First-principles data

rev-vdW-DF2 predicts that CH3CH(CH3)NH adsorbed on NiSi(111) exposing both Ni and Si atoms has a shortest bond from adsorbate N to surface Si of 1.76 Å, a longest C-C bond length within the adsorbate of 1.53 Å and a C-N bond length within the adsorbate of 1.48 Å.